Simulation summary

Compound, Symmetry, Theory, Result, measured
(1 0 -2) ordered Hg0.5Zn0.5Se0.75S0.25 surface, C2, r²SCAN, valence band maximum below the vacuum level 5.84 eV, -
(10-10) Ge3Te5 surface, P-3m1, r²SCAN, specific surface energy 0.10 J m-2, -
Rh3Y, P63/mmc, r²SCAN, calculated band gap 0.00 eV, "band gap = 0 eV (CeNi3 type, a metal, no gap)"
CoNdNaSi, P4/nmm, r²SCAN+rVV10, volume per atom 24.2 Å3/atom, -